Simulation summary

According to HSE06, a carbon substitutional on phosphorus in pseudocubic Si3P4 (space group P-43m, no. 215) has a trap level E_t − E_v (−/0) of 0.52 eV and a trap depth E_c − E_t (−/0) of 0.49 eV.
At the HSE06 level, a lithium substitutional on aluminum next to a lithium substitutional on aluminum in AlN (remark: Li_Al–Li_Al(-4) may not be converged; Li_Al–Li_Al can rearrange into a lower defect) shows a complex binding energy for E_F at the CBM (positive means attraction) of -2.31 eV.
According to r²SCAN with HSE06 band edges, N on O's site in CeSiO4 (space group I41/amd) has a trap level E_t − E_v (0/+) of 1.44 eV, a trap depth E_c − E_t (0/+) of 1.74 eV, a trap level E_t − E_v (−/0) of 2.00 eV and a trap depth E_c − E_t (−/0) of 1.18 eV.
At the HSE06 level, interstitial oxygen in brownmillerite Sr2In2O5 (space group Ima2, no. 46) (remark: further charges may be stable) shows a trap level E_t − E_v (2−/0) of 0.99 eV and a trap depth E_c − E_t (2−/0) of 1.31 eV.
According to r²SCAN+rVV10, Ti2AsTe2 (space group R-3m) has an exfoliation energy normalised by in-plane area of 23.6 meV/Å², an energy of exfoliation of 56 meV/atom, a monolayer DOS at E_F of 0.44 per eV per atom, a single-layer work function Φ of 5.00 eV and a single-layer thickness (outermost atoms, center to center) of 6.36 Å.
At the r²SCAN with HSE06 band edges level, an arsenic substitutional on selenium in TlPt2Se3 (space group P-3m1, no. 164) (growth conditions giving the lowest defect formation energy) shows a charge-state +1 formation energy (E_F at the VB maximum) of 0.81 eV, a charge-state 0 formation energy (E_F at the VB maximum) of 0.81 eV and a charge-state -1 formation energy (E_F at the VB maximum) of 1.04 eV.
At the r²SCAN+rVV10 level, C8H8BiCl3N4 (space group P-1, no. 2) shows a computed minimum direct band gap of 2.73 eV and a computed E_g (with SOC) of 2.70 eV.
According to r²SCAN+U, a (0 0 1)-oriented surface of MgV4O10 (space group P-1, no. 2) (terminated by half a plane of Mg, with O beneath, from the bulk band edges) has an ionization potential of 5.97 eV.